Within r2SCAN+rVV10, the Fm3̄m Ag(110)/F4̄3m CdS(110) interface (remark: this method failed a lab check: work of separation) is found to have a work of interfacial separation of 1.09 J/m^2.
the Fm3̄m NaCl(110)/R3̄m SrCN₂(011̄2) interface, fit 2 was studied in r2SCAN+rVV10, where its work of interfacial separation equals 0.465 J/m^2, its minimum interfacial distance equals 2.44 Å and its interface dipole equals 0.283 eV.
the Fm3̄m CdF₂(111)/P4₂/mnm ZnF₂(100) interface, fit 2 was studied in r2SCAN+rVV10, where its work of interfacial separation equals 0.783 J/m^2, its minimum interfacial distance equals 1.95 Å and its interface dipole equals -1.04 eV.
Within r2SCAN+rVV10, the P6₃mc GaN(112̄0)/P2₁ HfZrO₄(102̄) [ferroelectric hafnia (210)] interface is found to have a work of interfacial separation of 1.62 J/m^2, a minimum interfacial distance of 1.90 Å and an interface dipole of 0.699 eV.
the P4₂/mnm CoGa₃(111)/P6₃/mmc BN(0001) interface was studied in r2SCAN+rVV10 (remark: this method failed a lab check: work of separation), where its work of interfacial separation equals 0.351 J/m^2.
the I4/mmm In(110)/Fm3̄m RbBr(100) interface was studied in r2SCAN+rVV10 (remark: this method failed a lab check: work of separation), where its work of interfacial separation equals 0.234 J/m^2.
Within r2SCAN+rVV10, a film of Ir(001) on La₂O₃(0001) (remark: this method failed a lab check: a work of adhesion's change between two substrates) is found to have a work of separation (WoS) of 1.65 J/m^2, a work of adhesion (capped at twice the metal surface energy) of 1.65 J/m^2 and an equilibrium contact angle of 122 degrees.
the P6₃mc PbI₂(0001)/R3̄m KSmS₂(101̄4) interface was studied in r2SCAN+rVV10, where its work of interfacial separation equals 0.246 J/m^2, its minimum interfacial distance equals 3.49 Å and its interface dipole equals -0.0123 eV.